First-principles data

crystal & space group & method & result \\
\hline
Rb3Ag3As2 & #166 & r2SCAN+rVV10 & total magnetic moment per atom 0.00 μB per atom \\
Na3Ac3Se2S4 & P-3m1 & HSE06 & theoretical min. direct gap 3.55 eV \\